{"formula": "β-Ga2O3 (C2/m) with 8.33% Ce occupancy of the Ga sublattice (N_Ce = 3.2×10²¹ cm⁻³)", "case": "neutral dopant in a periodic supercell, site coordinated by 6 O, undoped r2SCAN lattice parameters, without SOC", "xc": "LAK on r2SCAN geometries", "remark": "not checked against measurements; dopant states pin the Fermi level, so the carrier count is an estimate; the valence band edge is ill-defined", "mean energy of the lowest majority-spin Ce f level in the conduction band (above the valence band edge) [eV]": 3.98, "bottom of the lowest majority-spin Ce f level in the conduction band (above the valence band edge) [eV]": 3.94, "top of the lowest majority-spin Ce f level in the conduction band (above the valence band edge) [eV]": 3.99, "filling of the lowest majority-spin Ce f level in the conduction band [%]": 91, "share on Ce of the lowest majority-spin Ce f level in the conduction band [%]": 97}